Calculated properties

amorphous In-Ga-Zn-O (In:Ga:Zn = 3:2:1), hydroxyl's O at interstitial H (charge +1); r2SCAN ΔSCF (remark: a learned potential made the glass; some sites include a lasting rearrangement of the glass); 1σ spread of the O 1s core-level binding-energy shift over 32 sites 0.36 eV
a-In-Zn-O (cation ratio In:Zn = 2:1), hydroxyl's O at interstitial H (charge +1); LAK ΔSCF on r2SCAN geometries (remark: a learned potential made the glass; some sites aren't minima in HSE06; some sites include a lasting rearrangement of the glass); 1σ spread of the O 1s core-level binding-energy shift over 32 sites 0.34 eV